HfC (Fm-3m), in shear on (111) along [11-2], other stresses relaxed
functional: r2SCAN
remark: past the first instability in r2SCAN
Hf-C bond length (most elongated bond of this type) under a shear strain of 21%: 2.472 Å
Hf-C bond length (most elongated bond of this type) under a shear strain of 24.5%: 2.505 Å
Hf-C bond length (most elongated bond of this type) under a shear strain of 28%: 2.539 Å
Hf-C bond length (most elongated bond of this type) under a shear strain of 31.5%: 2.575 Å
Hf-C bond length (most elongated bond of this type) under a shear strain of 35%: 2.613 Å
Hf-C bond length (most elongated bond of this type) under a shear strain of 38.5%: 2.652 Å